Calculated properties

β-Ga2O3 in C2/m, Fe on Ga's site next to interstitial H, on the Ga site with 6 O neighbours at a mean 2.00 Å, net spin 4 μB at charge +2 and 5 μB at charge +1; r²SCAN (remark: the pair isn't bound at some charges; from an extrapolated curve; such barriers missed their lab check, and real ones can be far lower); Marcus capture barrier (electron capture at charge +2): 0.83 eV
rutile titanium(IV) oxide, Pd_Ti, spin state with total moment 1 μB for defect charge -1 and 2 μB for defect charge -2; DD-r2SCAN (remark: depends on the cell's size; the host also self-traps holes; such barriers missed their lab check, and real ones can be far lower); Marcus capture barrier (hole capture at charge -2): 0.18 eV
monoclinic zirconium(IV) oxide, As_Zr, spin state with total moment 0 μB for defect charge +1 and 1 μB for defect charge 0; HSE06 (remark: one charge is never the lowest (negative U); one vibration describes it poorly; such barriers missed their lab check, and real ones can be far lower); Marcus capture barrier (electron capture at charge +1): 0.02 eV
sphalerite (zinc monosulfide), Ge_Zn, spin state with total moment 1 μB for defect charge +1 and 0 μB for defect charge 0; HSE06 (remark: such barriers missed their lab check, and real ones can be far lower); Marcus capture barrier (electron capture at charge +1): 0.44 eV; classical capture barrier from the configuration-coordinate curves (hole capture at charge 0): 0.73 eV; Marcus capture barrier (hole capture at charge 0): 0.45 eV
MgO in Fm-3m, Au on Mg's site, net spin 2 μB at charge +1 and 1 μB at charge 0; HSE06 (remark: the spin is unsure; the carrier changes its orbital on the way; such barriers missed their lab check, and real ones can be far lower); Marcus capture barrier (electron capture at charge +1): 1.54 eV; classical capture barrier from the configuration-coordinate curves (hole capture at charge 0): 0.32 eV; Marcus capture barrier (hole capture at charge 0): 0.24 eV
Ge (germanium), Si_Ge–V_Ge center, spin state with total moment 2 μB for defect charge -2 and 1 μB for defect charge -3; HSE06 (remark: the spin is unsure; the pair isn't bound at some charges; other motions may carry the capture; depends on the cell's size; such barriers missed their lab check, and real ones can be far lower); Marcus capture barrier (hole capture at charge -3): 0.94 eV
monoclinic HfO2 in P21/c, vacancy of O next to a vacancy of O, on the O site with 3 Hf neighbours at a mean 2.08 Å and the O site with 3 Hf neighbours at a mean 2.08 Å, net spin 1 μB at charge +3 and 0 μB at charge +2; DD-r2SCAN (remark: the pair isn't bound at some charges; the host also self-traps holes; such barriers missed their lab check, and real ones can be far lower); Marcus capture barrier (hole capture at charge +2): 1.86 eV
zinc blende carborundum, Ag_Si, spin state with total moment 3 μB for defect charge 0 and 2 μB for defect charge -1; HISS (remark: the spin is unsure; such barriers missed their lab check, and real ones can be far lower); Marcus capture barrier (electron capture at charge 0): 0.27 eV; Marcus capture barrier (hole capture at charge -1): 2.35 eV
A-lanthanum sesquioxide, vanadium-on-La substitution, spin state with total moment 0 μB for defect charge +2 and 1 μB for defect charge +1; r²SCAN (remark: such barriers missed their lab check, and real ones can be far lower); Marcus capture barrier (electron capture at charge +2): 0.14 eV
wurtzite AlN in P63mc, Mn on Al's site, net spin 3 μB at charge +1 and 4 μB at charge 0; HSE06 (remark: such barriers missed their lab check, and real ones can be far lower); Marcus capture barrier (hole capture at charge 0): 0.09 eV
GaAs (gallium monoarsenide), Na_Ga, spin state with total moment 0 μB for defect charge 0 and 1 μB for defect charge -1; DD-r2SCAN (remark: the spin is unsure; may be a broken-symmetry spin state; other motions may carry the capture; from an extrapolated curve; such barriers missed their lab check, and real ones can be far lower); Marcus capture barrier (electron capture at charge 0): 1.60 eV
α-quartz silicon(IV) oxide in P3_221, Mg_Si–V_O center, μ_tot(q = 0) = 0 μB, μ_tot(q = -1) = 1 μB, q = -1 in a metastable atomic configuration; r²SCAN (remark: other motions may carry the capture; one vibration describes it poorly; from an extrapolated curve; such barriers missed their lab check, and real ones can be far lower); Marcus capture barrier (hole capture at charge -1): 0.18 eV
tetragonal strontium titanium trioxide in I4/mcm, Rh_Ti, spin state with total moment 2 μB for defect charge +1 and 1 μB for defect charge 0; HSE06 (remark: the carrier changes its orbital on the way; depends on the cell's size; may include a distortion of the host itself; such barriers missed their lab check, and real ones can be far lower); Marcus capture barrier (electron capture at charge +1): 0.69 eV; Marcus capture barrier (hole capture at charge 0): 0.00 eV
alpha-Al2O3 in R-3c, La on Al's site next to a vacancy of O, net spin 0 μB at charge +2 and 1 μB at charge +1, in a metastable form at charge +2; DD-r2SCAN (remark: such barriers missed their lab check, and real ones can be far lower); Marcus capture barrier (electron capture at charge +2): 2.34 eV; classical capture barrier from the configuration-coordinate curves (hole capture at charge +1): 2.04 eV; Marcus capture barrier (hole capture at charge +1): 1.87 eV
cubic yttrium sesquioxide, Sb_Y, 6-fold O-coordinated Y site, mean distance 2.28 Å, total magnetic moment 0 μB for q = 0 and 1 μB for q = -1, metastable configuration for q = 0; DD-r2SCAN (remark: one charge is never the lowest (negative U); one vibration describes it poorly; the host also self-traps holes; such barriers missed their lab check, and real ones can be far lower); Marcus capture barrier (hole capture at charge -1): 1.38 eV
Si (elemental silicon), Pt_Si–Te_Si center, spin state with total moment 1 μB for defect charge +1 and 0 μB for defect charge 0; HSE06 (remark: the spin is unsure; such barriers missed their lab check, and real ones can be far lower); Marcus capture barrier (electron capture at charge +1): 0.17 eV; Marcus capture barrier (hole capture at charge 0): 0.28 eV
beta-trisilicon tetranitride, O_N–V_N center, at N sites with 3 Si neighbors (average 1.73 Å) and 3 Si neighbors (average 1.74 Å), spin moment 1 μB in the -1 charge state and 0 μB in the -2 charge state; DD-r2SCAN (remark: such barriers missed their lab check, and real ones can be far lower); Marcus capture barrier (electron capture at charge -1): 0.34 eV
rutile SnO2 in P42/mnm, Au on Sn's site, net spin 1 μB at charge 0 and 2 μB at charge -1; r²SCAN (remark: the spin is unsure; one charge would lose its carrier to a band; from an extrapolated curve; such barriers missed their lab check, and real ones can be far lower); Marcus capture barrier (electron capture at charge 0): 0.25 eV; classical capture barrier from the configuration-coordinate curves (hole capture at charge -1): 0.35 eV; Marcus capture barrier (hole capture at charge -1): 0.25 eV
wurtzite ZnO in P63mc, Pt on Zn's site, net spin 2 μB at charge +2 and 1 μB at charge +1; r²SCAN (remark: the spin is unsure; the carrier changes its orbital on the way; other motions may carry the capture; from an extrapolated curve; such barriers missed their lab check, and real ones can be far lower); Marcus capture barrier (electron capture at charge +2): 0.13 eV
BN in F-43m, N on B's site, net spin 1 μB at charge +1 and 0 μB at charge 0; r²SCAN (remark: such barriers missed their lab check, and real ones can be far lower); Marcus capture barrier (electron capture at charge +1): 0.82 eV; classical capture barrier from the configuration-coordinate curves (hole capture at charge 0): 0.58 eV; Marcus capture barrier (hole capture at charge 0): 0.56 eV
InP (indium monophosphide), Pt_In, spin state with total moment 3 μB for defect charge 0 and 2 μB for defect charge -1; HSE06 (remark: the spin is unsure; such barriers missed their lab check, and real ones can be far lower); Marcus capture barrier (electron capture at charge 0): 0.14 eV; Marcus capture barrier (hole capture at charge -1): 0.47 eV
ZnSe (zinc monoselenide), Pb_Zn, spin state with total moment 1 μB for defect charge +1 and 0 μB for defect charge 0; HSE06 (remark: such barriers missed their lab check, and real ones can be far lower); Marcus capture barrier (electron capture at charge +1): 1.15 eV; classical capture barrier from the configuration-coordinate curves (hole capture at charge 0): 0.41 eV; Marcus capture barrier (hole capture at charge 0): 0.29 eV
quartz-type germanium(IV) oxide, S_O, μ_tot(q = +2) = 0 μB, μ_tot(q = +1) = 1 μB, q = +1 in a metastable atomic configuration; r²SCAN (remark: it has rearranged away from the named sites; the same atoms are lower as another defect; the carrier changes its orbital on the way; such barriers missed their lab check, and real ones can be far lower); Marcus capture barrier (electron capture at charge +2): 0.07 eV; classical capture barrier from the configuration-coordinate curves (hole capture at charge +1): 0.10 eV; Marcus capture barrier (hole capture at charge +1): 0.06 eV
wurtzite GaN in P63mc, Al on Ga's site next to a vacancy of N, net spin 1 μB at charge +2 and 0 μB at charge +1; HSE06 (remark: one charge is never the lowest (negative U); the pair isn't bound at some charges; such barriers missed their lab check, and real ones can be far lower); Marcus capture barrier (electron capture at charge +2): 0.95 eV; classical capture barrier from the configuration-coordinate curves (hole capture at charge +1): 0.05 eV; Marcus capture barrier (hole capture at charge +1): 0.06 eV
InGaZnO4 (indium gallium zinc oxide) in P2/m, F_O–Li_Zn center, cation-ordered structure, O site coordinated by 3 In + 1 Zn, average distance 2.12 Å, total magnetic moment 1 μB for q = +1 and 0 μB for q = 0, metastable configuration for q = +1; DD-r2SCAN (remark: from an extrapolated curve; such barriers missed their lab check, and real ones can be far lower); Marcus capture barrier (electron capture at charge +1): 0.88 eV; classical capture barrier from the configuration-coordinate curves (hole capture at charge 0): 0.01 eV; Marcus capture barrier (hole capture at charge 0): 0.03 eV